Q: What does r²SCAN give for a (1 1 0) slab of Cd2ZnSSe2 in Cmc21 (18.6 Å thin film)?
A: The electron affinity is 4.6 eV.

Q: What does r²SCAN+D4+SOC give for LiSrZnF6 in P312?
A: The density of states within about 0.2 eV of the Fermi level is 1.035 states/eV per atom.

Q: What does r²SCAN give for neutral antisite Co on the Ir sublattice (CoIr) (next to 8 Co and 4 Ir) in Ir3Co5 in I4/mmm (32-atom supercell)?
A: The density of states within about 0.4 eV of the Fermi level is 0.957 states/eV per atom, the spin polarisation near the Fermi level is -43.64 %, the net spin moment of the cell is 51.26 μB and the largest spin moment on one atom is 2.119 μB.

Q: What does r²SCAN give for a Ge-on-In substitution (GeIn) in InSb (1-in-16 replacement)?
A: The lattice constant a is 6.552 Å, the mean distance from the doped site to its 4 nearest neighbours is 2.718 Å and the change in volume per atom is -0.252 %.

Task: estimate the GGA-PBEsol result for MgLa2Si2 in P4/mbm.
Answer: density of states within about 0.4 eV of the Fermi level 0.461 states/eV per atom

Q: What does HISS give for W substituting for Co in Co3Si in P63/mmc (1 in 18)?
A: The density of states within about 0.4 eV of the Fermi level is 0.327 states/eV per atom.

Q: What does r²SCAN+rVV10 give for a Ni-on-Cu substitution (NiCu) in La3Cu4Al4 in I-42m (1-in-12 replacement)?
A: The density of states within about 0.4 eV of the Fermi level is 0.564 states/eV per atom.

Q: What does LDA give for a (1 1 0) slab of KBaSb in F-43m (17.3 Å thin film)?
A: The electron affinity is 2.5 eV.